Simulation summary

Calculations on Cd at the Au position (CdAu) in trigonal Y<sub>3</sub>AuZn<sub>2</sub> (space group P-3m1) (1 in 6) with DFT-r2SCAN yield an energy of substitution of 1.1 eV.
Calculations on a (100)-oriented surface of tetragonal MgMnPd<sub>6</sub> (space group I4mm) (3.9 Å film) with DFT-PBEsol yield a magnetic moment per atom of 0.6 μ_B/atom.